Calculated properties

Q: What does PBEsol + Kubo-Greenwood give for oxygen atoms inserted at random interstitial positions in cobalt aluminide [Pm3̄m] (11.8 per 100 host sites, ferromagnetic initial configuration, static lattice, directionally averaged, two-current model) (remark: not checked against measurements; spin mixing could raise it; the interstitials may not be on their most stable site; another site could change it twofold or more; not fully relaxed)?
A: The residual resistivity is 220 μΩ cm and the residual resistivity per defect concentration is 19 μΩ cm per % of sites.

Q: What does harmonic transition-state theory on rev-vdW-DF2 give for MoO₂I₂(ads) → MoO₂I(ads) + I(ads) on Mo(110) at a CO precoverage of 10.7 nm⁻² (cell cross-section 1.12 nm^2) (remark: this method missed its lab check on clean surfaces' barriers; the barrier may be too high, as the path starts above the reactants' lowest state; the saddle has no imaginary mode on a rigid slab; the layer rearranges into a higher form than its reference, and a lower one may exist; may be too fast, as any rise to the separated fragments isn't counted)?
A: The log10 of the reaction probability per collision from the gas (300 °C, if the layer doesn't block it) is -3.9.